monoclinic ordered NaCl₀.₈Br₀.₂ (space group C2/m), (010) slab, slab thickness = 8.0 Å / DFT-HSE06 / mean NN distance: 2.725 Å / z_max − z_min of the slab's atomic positions: 6.462 Å / shortest nearest-neighbor distance: 2.696 Å
tetragonal Ta₃Al₂ (space group P4/mbm), (100) slab, slab thickness = 17.3 Å / DFT-r2SCAN / mean NN distance: 2.597 Å / z_max − z_min of the slab's atomic positions: 16.10 Å / shortest nearest-neighbor distance: 2.467 Å
tetragonal Ir₅Rh₄ (space group I4/mmm), (100) slab, slab thickness = 8.1 Å / DFT-r2SCAN / mean NN distance: 2.589 Å / z_max − z_min of the slab's atomic positions: 6.511 Å / shortest nearest-neighbor distance: 2.551 Å
hexagonal Ag₃Te (space group P6₃/mmc), (0001) slab, slab thickness = 4.7 Å / DFT-r2SCAN / mean NN distance: 2.843 Å / z_max − z_min of the slab's atomic positions: 2.735 Å / shortest nearest-neighbor distance: 2.750 Å
V3Mo (space group Immm), (010) surface, 12.8 Å film / DFT-r2SCAN / mean NN distance: 2.542 Å / z_max − z_min of the slab's atomic positions: 10.67 Å / shortest nearest-neighbor distance: 2.502 Å
rhombohedral Y₂PTe (space group R3̄m), (112̄0) slab, slab thickness = 6.1 Å / DFT-r2SCAN / mean NN distance: 2.840 Å / z_max − z_min of the slab's atomic positions: 4.572 Å / shortest nearest-neighbor distance: 2.702 Å
monoclinic Zr₆C₃N₂ (space group C2/m), (110) slab, slab thickness = 4.7 Å / DFT-r2SCAN / mean NN distance: 2.151 Å / z_max − z_min of the slab's atomic positions: 3.621 Å / shortest nearest-neighbor distance: 2.122 Å
monoclinic CrRu₂ (space group C2/m), (001) slab, slab thickness = 12.0 Å / DFT-PBEsol / mean NN distance: 2.543 Å / z_max − z_min of the slab's atomic positions: 10.32 Å / shortest nearest-neighbor distance: 2.500 Å